DFT results

DFT-r2SCAN predicts that monoclinic wolframite scandium niobate has a Voigt–Reuss–Hill shear modulus of 69.35 GPa, a VRH-averaged elastic modulus E of 184.4 GPa, a Poisson's ratio (Voigt–Reuss–Hill average) of 0.330, a longitudinal sound velocity vl (polycrystalline) of 7.542 km/s and a transverse elastic wave velocity in the polycrystal of 3.801 km/s.

DFT (LDA) predicts that NaLi5Bi2 in P3m1, No. 156 has a bulk modulus B of 26 GPa.

revPBE predicts that MnWO4 (manganese tungstate) in Cmmm, No. 65 (no spin) has a near-Fermi-level density of states (DOS, window half-width ≈ 0.4 eV) of 0.773 states/eV per atom.

DFT (LDA) predicts that Hf4Al2CN in P-3m1 (+1% biaxial strain in the (0001) plane) has a volume per atom of 15.6 Å^3/atom.